First-principles data

BiSbTe<sub>2</sub>S (Cm, No. 8) | PET-OMAD-S (machine-learned potential) (remark: doubtful: it includes the strain energy of another functional's geometry) | energy of mixing from BiSbTe3 and BiSbS3 in the R3m structure 22.79 meV/atom
ordered BiSbTe<sub>0.5</sub>S<sub>2.5</sub> (Cm, No. 8) | PET-OMAD-S (machine-learned potential) (remark: doubtful: it includes the strain energy of another functional's geometry) | energy of mixing from BiSbTe3 and BiSbS3 in the R3m structure -7.363 meV/atom